Simulation summary

formula & symmetry & system & theory & remark & result \\
\hline
tetragonal Ga$_{2}$TeS$_{2}$ & I4$_{1}$md, no. 109 & - & ensemble Monte Carlo (on r2SCAN's valleys corrected by HSE06) & - & drift velocity of electrons in an electric field of 100 kV/cm 0.44 10⁷ cm/s \\
famatinite-type InGa$_{3}$P$_{4}$ & - & - & ensemble Monte Carlo (on r2SCAN's valleys corrected by HSE06) & - & drift velocity of electrons in an electric field of 100 kV/cm 0.94 10⁷ cm/s \\
monoclinic BeGeAsP & Cc, no. 9 & - & ensemble Monte Carlo (on r2SCAN's valleys corrected by HSE06) & - & drift velocity of electrons in an electric field of 100 kV/cm 0.91 10⁷ cm/s \\
tetragonal Ag$_{2}$BeSnS$_{4}$ & I$\bar{4}$2m, no. 121 & - & ensemble Monte Carlo (on r2SCAN's valleys corrected by HSE06) & - & drift velocity of electrons in an electric field of 100 kV/cm 1.40 10⁷ cm/s \\
monoclinic Cu$_{3}$TaTeSe$_{2}$S & Cm, no. 8 & - & ensemble Monte Carlo (on r2SCAN's valleys corrected by HSE06) & - & drift velocity of electrons in an electric field of 100 kV/cm 0.30 10⁷ cm/s \\
monoclinic NaSiS$_{2}$ & P2/m, no. 10 & bands: hse06, direction: fastest, kelvin: 300, field: 100, length: 50 & ensemble Monte Carlo (on r2SCAN's valleys corrected by HSE06) & with couplings borrowed from higher states & drift velocity of electrons in an electric field of 100 kV/cm 1.06 10⁷ cm/s; average electron energy at 100 kV/cm 0.053 eV; electron ⟨v⟩ over the first 50 nm travelled at F = 100 kV/cm 1.018 10⁷ cm/s; μ$_{e}$ along the field (Monte Carlo) 130 cm2/V·s \\
tetragonal AgAl$_{3}$As$_{2}$Te$_{2}$ & P$\bar{4}$m2, no. 115 & - & ensemble Monte Carlo (on r2SCAN's valleys corrected by HSE06) & - & drift velocity of electrons in an electric field of 100 kV/cm 1.16 10⁷ cm/s \\
monoclinic Ag$_{2}$HgSiSe$_{3}$S & Cm, no. 8 & - & ensemble Monte Carlo (on r2SCAN's valleys corrected by HSE06) & with imaginary phonons left out & drift velocity of electrons in an electric field of 100 kV/cm 0.85 10⁷ cm/s \\
chalcopyrite CuBSe2 & I-42d & - & ensemble Monte Carlo (on r2SCAN's valleys corrected by HSE06) & - & drift velocity of electrons in an electric field of 100 kV/cm 0.96 10⁷ cm/s \\
Cu2ZnSiSe2S2 & C2 & - & ensemble Monte Carlo (on r2SCAN's valleys corrected by HSE06) & - & drift velocity of electrons in an electric field of 100 kV/cm 1.14 10⁷ cm/s \\
chalcopyrite BeSnAs2 & I-42d & - & ensemble Monte Carlo (on r2SCAN's valleys corrected by HSE06) & with couplings borrowed from higher states & drift velocity of electrons in an electric field of 100 kV/cm 0.76 10⁷ cm/s \\
tetragonal MgCdGe$_{2}$P$_{4}$ & I$\bar{4}$, no. 82 & - & ensemble Monte Carlo (on r2SCAN's valleys corrected by HSE06) & - & drift velocity of electrons in an electric field of 100 kV/cm 0.68 10⁷ cm/s \\
GaAl3P4 & P-43m & - & ensemble Monte Carlo (on r2SCAN's valleys corrected by HSE06) & - & drift velocity of electrons in an electric field of 100 kV/cm 1.36 10⁷ cm/s \\
tetragonal Ag$_{2}$BeGeS$_{4}$ & I$\bar{4}$, no. 82 & - & ensemble Monte Carlo (on r2SCAN's valleys corrected by HSE06) & - & drift velocity of electrons in an electric field of 100 kV/cm 1.22 10⁷ cm/s \\
HfSe3 & P21/m & bands: hse06, direction: fastest, kelvin: 300, field: 100, length: 50, deformation: 0.7 & ensemble Monte Carlo (on r2SCAN's valleys corrected by HSE06, with an input set by hand) & with an input chosen by hand, with couplings borrowed from higher states & drift velocity of electrons in an electric field of 100 kV/cm 1.30 10⁷ cm/s; average electron energy at 100 kV/cm 0.169 eV; electron ⟨v⟩ over the first 50 nm travelled at F = 100 kV/cm 1.37 10⁷ cm/s; μ$_{e}$ along the field (Monte Carlo) 230 cm2/V·s \\
monoclinic MgCd$_{2}$Te$_{3}$ & Cc, no. 9 & - & ensemble Monte Carlo (on r2SCAN's valleys corrected by HSE06) & - & drift velocity of electrons in an electric field of 100 kV/cm 0.64 10⁷ cm/s \\